Within rev-vdW-DF2, a two-layer WSSe stack with atomic planes S, W, Se, Se, W, S from bottom to top, under interlayer sliding from AbA BcB into AbA CaC stacking (biaxial strain ε = +4%, site order: bottom to top, uppercase = anion) (remark: not checked against measurements; sensitive to the choice of valence shells) is found to have a shear domain wall energy γ_DW from the Frenkel-Kontorova model of 0.871 eV/nm, a tensile domain wall energy (Frenkel-Kontorova model) of 1.379 eV/nm and a tensile domain-wall width w from the Frenkel-Kontorova (FK) model of 5.82 nm.
Within optB86b-vdW, a bilayer of H-MoSTe (Te-Mo-S from the bottom) on H-MoSTe (S-Mo-Te from the bottom) sliding from AbA BcB to AbA CaC stacking (atomic planes listed from the bottom, A/B/C for anions and a/b/c for cations) (remark: not checked against measurements; sensitive to the choice of valence shells) is found to have a shear domain wall energy γ_DW from the Frenkel-Kontorova model of 0.837 eV/nm, a tensile domain wall energy (Frenkel-Kontorova model) of 1.333 eV/nm and a tensile domain-wall width w from the Frenkel-Kontorova (FK) model of 6.50 nm.
Within DFT (LDA), a bilayer of GaSe-type GaInS2 (S-In-Ga-S from the bottom) on GaSe-type GaInS2 (S-Ga-In-S from the bottom) sliding from AbbA BccB to AbbA CaaC stacking (atomic planes listed from the bottom, A/B/C for anions and a/b/c for cations) (remark: not checked against measurements) is found to have a shear domain wall energy γ_DW from the Frenkel-Kontorova model of 0.665 eV/nm, a tensile domain wall energy (Frenkel-Kontorova model) of 1.102 eV/nm and a tensile domain-wall width w from the Frenkel-Kontorova (FK) model of 6.50 nm.